Simulation summary

monoclinic Ga3AlN2P2 (010) surface (Cm, #8), 8.8 Å thick film by r2SCAN+D3(BJ) -> electron affinity (EA) 3.83 eV
Fe3Ni2 (Fmmm) by EAM (force field) -> lowest ω_opt(Γ) (< 0 if imaginary) -26.45 1/cm
rhombohedral PbSnSeTe (11-20) surface (R3m, #160), 6.6 Å thick film by HSE06@PBE -> computed E_g^dir 0.937 eV
monoclinic TaReSi4 (100) surface (C2/m, #12), 7.9 Å thick film by PBE -> computed band gap E_g 0.00 eV
CdSe, (110) film, about 9 Å thick, with Te for the outermost Se by HSE06@PBE -> computed E_g^dir 1.952 eV
orthorhombic MnFePdNi (Ama2, #40) by PBE -> DOS near E_F (about ±0.2 eV) 1.002 states/eV per atom, spin polarization around the Fermi energy -64.80 %, maximum atom-resolved spin moment 3.516 μB
NbMo3As4 (Pm), neutral As-on-Mo antisite (site 2 of 3), under -1% of biaxial strain in the (001) plane (on the ordered crystal's own axes), 32-atom cell, from the pure elements by r2SCAN+rVV10 (remark: doubtful: it includes the strain energy of another functional's geometry) -> formation energy 2.43 eV
hexagonal GaSe (gallium(II) selenide) (P-6m2, #187), neutral Se monovacancy (VSe) (site 1 of 2), supercell of 32 atoms, under gallium-rich conditions by optB86b-vdW (remark: doubtful: it includes the strain energy of another functional's geometry) -> formation energy 1.68 eV
trigonal TaMoN2 (10-10) surface (P-3m1, #164), 7.4 Å thick film by PBEsol -> γ_surf 2.37 J m-2
orthorhombic RhGe (rhodium germanide) (Pnma, #62), (001) facet, 9.7 Å thick film by PW91 (remark: doubtful: it includes the strain energy of another functional's geometry) -> γ_surf 1.56 J m-2
orthorhombic BaHfS3 (barium hafnium sulfide) (Pnma, #62) by rev-vdW-DF2 (remark: doubtful) -> hole eff. mass (directional harmonic avg.) 3.194 m_0
monoclinic Bi2Sb2TeS5 (Cm, #8) by PBE+D3 (remark: doubtful: it includes the strain energy of another functional's geometry) -> energy relative to the composition-weighted average of BiSbTe3 and BiSbS3 in their R3m forms -9.024 meV per atom
zinc-blende InSb (F-43m), (110) surface, 11.6 Å film by PBEsol (remark: doubtful: it includes the strain energy of another functional's geometry) -> γ_surf 0.45 J m-2
rhombohedral LiInAsCl (11-20) surface (R3m, #160), 4.2 Å thick film by PBE+D4 -> computed band gap E_g 2.18 eV
V2WC3 (P-62c) by PBEsol -> length of lattice vector a 4.916 Å, lattice parameter c 5.437 Å, theoretical density 9.390 g/cm^3, average distance from each atom to its closest neighbor 2.123 Å, closest atom–atom distance 2.116 Å
monoclinic Ge2BiSbTe5 (010) surface (Cm, #8), 6.0 Å thick film by PBEsol -> average distance from each atom to its closest neighbor 2.783 Å, separation of the film's two opposite outermost atomic planes 3.547 Å, closest atom–atom distance 2.703 Å
monoclinic In3GaSe4 (Pm, #6), two-dimensional crystal, 1 ML by PBE+D3(BJ) (remark: doubtful) -> hole eff. mass (directional harmonic avg.) 7.047 m_0
trigonal TiCo6Si3Ge3 (P3m1, #156) by PET-OMat-S (machine-learned potential) -> mean atomic volume 12.4 Å³/atom
trigonal Cd2HgS2Se (11-20) surface (P3m1, #156), 8.6 Å thick film by HSE06@PBE -> computed band gap E_g 1.97 eV
monoclinic Cs2AgCuO2 (C2/m, #12) by MACE-MPA-0 (machine-learned potential) -> mean atomic volume 28.9 Å³/atom
hexagonal Zr3Ti2Si3 (P6_3/mcm, #193) by PBE -> DOS near E_F (about ±0.4 eV) 0.604 states/eV per atom
monoclinic ZrSnS4 (C2/m, #12), two-dimensional crystal, 1 ML by LDA (VWN) -> computed band gap E_g 0.15 eV
monoclinic Al2InGa9N12 (Cm, #8) by GFN1-xTB (tight binding) -> longitudinal wave velocity of the polycrystalline aggregate 5.571 km/s, transverse elastic wave velocity in the polycrystal 3.093 km/s, Θ_D (elastic) 434.4 K
O3-NaCoO2 (R-3m), neutral Na vacancy, 28-atom cell, from the pure elements by r2SCAN -> formation energy 2.36 eV